DFT results

Cu2WScC [C2/m] / r2SCAN / volume per atom 13.2 Å^3/atom
RhGaF6 [Imma] / r2SCAN / net spin moment 0.00 μB per atom
PdOsS3 [P21/c] / r2SCAN+rVV10 / net spin moment 0.00 μB per atom
VThO4 [P21/c] / HSE06 / formation enthalpy -3.24 eV per atom
MgTi5O10 [P21] / r2SCAN+U / density ρ 3.79 g/cc / decomposition energy ΔE_d (compound minus competing phases) -3 meV per atom
GaAsSe [Pm] / r2SCAN / net spin moment 0.00 μB per atom
Cu4GeO6 [C222] / r2SCAN+U / shear modulus G 30 GPa / E 83 GPa
InAsSe3 [Pnma] / PET-MAD, harmonic, on a structure that the potential relaxed and DFT didn't / lowest zone-center optical phonon frequency (MLIP, imaginary shown as negative) 12 cm^-1 / maximum phonon frequency at Γ from a machine-learned interatomic potential (no NAC) 261 cm^-1 / lowest phonon frequency at cell-doubling wavevectors from a machine-learning potential (negative if imaginary) 10 cm^-1 / maximum phonon frequency (machine-learning potential) 261 cm^-1
Mn3Mo2Si [P63/mmc] / r2SCAN / shear modulus G 123 GPa / E 303 GPa
ZrLa3N4 [C2/m] / r2SCAN / density ρ 6.88 g/cc / decomposition energy ΔE_d (compound minus competing phases) 19 meV per atom / energy of cohesion 6.21 eV per atom / DOS at E_F 0.25 per eV per atom
S [P2/c] / r2SCAN+D4 / density ρ 2.14 g/cc [experiment: S (S8 molecular solid, Fddd): density = 2.07 g/cm³ (298 K)]
(1 1 1) Ca2C2O6 surface [C2/m] / r2SCAN / IP 5.79 eV
Na2Ti3N4 [P-3m1] / r2SCAN / shear modulus G 40 GPa / E 107 GPa
MnTe2 [P-3m1] / r2SCAN / maximum atomic magnetic moment μ_max 3.73 Bohr magnetons / spontaneous magnetization 0.45 T / absolute spin polarisation at the Fermi level 68 % / energy change from FM to the most stable non-FM ordering 60 meV per magnetic atom [experiment: MnTe2 (cubic, Pa-3): ordered moment = 5 μB (for Mn, 4.2 K)]
Ag2Y2CaO5 [P21/m] / r2SCAN / volume per atom 15.9 Å^3/atom
InPd8Ni6 [Fmmm] / r2SCAN / formation enthalpy -0.11 eV per atom
AcSbS3 [I4/mcm] / r2SCAN+rVV10 / net spin moment 0.00 μB per atom
RuNiBa2Te6 [P-6m2] / r2SCAN / net spin moment 0.00 μB per atom
HfMoRu [Pmma] / r2SCAN / density ρ 12.64 g/cc / decomposition energy ΔE_d (compound minus competing phases) 81 meV per atom / energy of cohesion 6.59 eV per atom / DOS at E_F 0.27 per eV per atom
TcKO3 [Pm-3m] / r2SCAN / formation enthalpy -1.80 eV per atom
Mo6La4O19 [I23], j: 0.1, double counting: following, bands: r2scan, kelvin: 600 / r2SCAN+DMFT at 600 K with J = 0.1 eV, paramagnetic / paramagnetic DMFT band gap 0.0 eV / mass renormalisation factor within DMFT 1.35 / DMFT electronic specific heat coefficient per formula unit 104.2 mJ/(mol K²) / max. long-lived local moment m_z (DMFT, PM phase) 0.28 Bohr magnetons / largest DMFT instantaneous on-site magnetic moment (z component) 1.51 Bohr magnetons
Bi4Pd3Rh2 [P21/m] / r2SCAN+rVV10 / density ρ 12.38 g/cc / decomposition energy ΔE_d (compound minus competing phases) 26 meV per atom / energy of cohesion 4.13 eV per atom / DOS at E_F 0.54 per eV per atom
LaGaTeO6 [Pna21] / r2SCAN / formation enthalpy -2.19 eV per atom
Bi2GeSe5 [Cmc21] / r2SCAN+rVV10 / net spin moment 0.00 μB per atom